Formula & Space group & Case & Method & Remark & Result \\
\hline
BaLa3Te4 & Cmmm & - & r2SCAN+rVV10 & - & density 6.21 g/cm³; energy above competing phases 33 meV/atom; cohesive energy 4.99 eV/atom; states at Fermi level 0.58 per eV per atom \\
aluminate sodalite Sr4Al6WO16 & I-43m & - & DD-RSH-CAM with spin-orbit coupling & - & theoretical excess of the least direct gap over the band gap by DD-RSH-CAM 0.00 eV \\
Mg2CdTe3 & Imm2 & (130) surface & r2SCAN+rVV10 & - & surface energy 0.55 J/m² \\
SrDy2O4 & Pnma & - & r2SCAN+rVV10 & 4f moments left out & net moment 0.00 μB per atom \\
ZnInON & Pca2_1 & - & r2SCAN+rVV10 & - & shear modulus 46 GPa; Young's modulus 124 GPa \\
Cu2CdSiTeSe3 & Cm & - & HSE & - & theoretical least direct gap 1.40 eV; theoretical band gap with spin-orbit coupling 1.29 eV; density 5.46 g/cm³; energy above competing phases 13 meV/atom \\
Mn2Fe5Al & P4/mmm & double counting: fixed, bands: r2scan, kelvin: 600, wavelength: 5000 & r2SCAN+DMFT at 600 K with a fixed double counting, paramagnetic, from the conductivity under 0.5 eV & - & plasma energy of the conductivity under 0.5 eV by DMFT 4.93 eV \\
Li12ZnNb14O42 & P1 & - & r²SCAN & - & density 4.73 g/cm³; energy above competing phases 8 meV/atom; cohesive energy 6.10 eV/atom \\
Sc2SeO6 & P2_12_12_1 & - & r²SCAN & - & theoretical band gap 3.11 eV \\
Ag2B2Te3Se & C2 & (210) surface & r²SCAN & - & surface energy 0.26 J/m² \\
Sc3SeS2 & P-3m1 & - & r²SCAN & - & volume 18.5 Å³ per atom \\
Ga2BiSb & I-42d & - & GGA-PBEsol & - & bulk modulus 46 GPa \\
Y4Al2O9 & P21/c & (20-1) surface & r²SCAN & - & ionization potential 5.39 eV \\
Li3Cu2Zn4 & P-3m1 & - & phonons alone in r2SCAN, at 300 K & - & mean free path of electrons at 300 K in r2SCAN, with any correction for spin-orbit coupling 13.4 nm; phonon-limited resistivity at 300 K in r2SCAN, with any correction for spin-orbit coupling 7.12 μΩ cm \\
HgPb2Sb2 & R-3m & - & r2SCAN+rVV10, from the optical spectrum & - & plasma energy of the free electrons 8.05 eV \\
Zn2Ga2Ti2O9 & C2/m & no spin & r2SCAN+U & - & energy of formation -2.40 eV per atom \\
Sr2Rh12Sn7 & P-6 & - & r²SCAN & - & shear modulus 23 GPa; Young's modulus 65 GPa \\
SrGaAsO & P6_3mc & - & r²SCAN & - & lattice thermal conductivity in its best direction at 300 K by the Boltzmann equation in r2SCAN 10.67 W/(m K) \\
Ni2Ga & P6_3/mmc & (10-13) slab, no spin & r²SCAN & - & surface energy 1.89 J/m² \\
CuAlOSe & P4/nmm & - & r²SCAN & - & energy of formation -1.22 eV per atom \\
MgAl2GeN4 & Pmn21 & carriers: electrons & PBEsol, with HSE06's band energies & - & electron mobility from full matrix elements, along the best axis 740 cm²/(V s); weighted electron mobility, the mobility times the density-of-states mass to the power 3/2 100 cm²/(V s); momentum relaxation time of electrons 110 fs; size of the Seebeck coefficient with 10¹⁸ electrons per cm³, by that model 300 μV/K; acoustic phonons' share of the electrons' resistance, to the nearest 5% 40 %; electrons' density-of-states mass on HSE06's bands 0.29 mₑ \\
Mn2Au5 & C2/m & (31-1) slab & r²SCAN & - & work function 4.83 eV \\
Cu6ZnAl3 & P2_1/m & - & r2SCAN, intrinsic part, bands filled at 300 K & two meshes differ by 55 & spin Hall conductivity in r2SCAN with the spin along its own flow 29 ħ/e S/cm \\
Cd4TeSeS2 & I-42m & - & a fit to the RPA's screening (on r2SCAN's bands) & - & inverse range of the screening 1.18 Å⁻¹ \\